First-principles data

crystal  space group  functional  result
CaFeP2O7  P2_1/c  r2SCAN+U  shortest P–O bond length 1.52 Å; shortest Fe–O bond length 2.01 Å; shortest Ca–O bond length 2.36 Å
HfCo4Cu  F-43m  DFT-r2SCAN  distance between nearest cobalt atoms 2.37 Å; shortest Co–Cu bond length 2.78 Å; shortest Hf–Co bond length 2.78 Å
ordered Pd3In0.25Ga0.75  P4/mmm  DFT-r2SCAN  shortest Pd–Ga bond length 2.73 Å; distance between nearest palladium atoms 2.73 Å; shortest Pd–In bond length 2.78 Å
K2Np2O7  Imma  r2SCAN+U  shortest Np–O bond length 1.84 Å; shortest K–O bond length 2.62 Å
SrMg3TiN4  Cm  DFT-r2SCAN  shortest Ti–N bond length 1.89 Å; shortest Mg–N bond length 2.01 Å; shortest Sr–N bond length 2.70 Å
Mg5Ga2Sn  I4/mcm  DFT-r2SCAN  distance between nearest gallium atoms 2.54 Å; shortest Mg–Ga bond length 2.79 Å; shortest Mg–Sn bond length 3.03 Å
Cu2C5NH4SBr  Pc  DFT-r2SCAN  shortest H–C bond length 1.08 Å; shortest N–C bond length 1.34 Å; distance between nearest carbon atoms 1.38 Å; shortest C–S bond length 1.77 Å; shortest N–Cu bond length 1.98 Å; shortest Cu–S bond length 2.19 Å
Mg2Ir12P7  P-6  DFT-r2SCAN  shortest Ir–P bond length 2.23 Å; shortest Mg–Ir bond length 2.95 Å; shortest Mg–P bond length 2.95 Å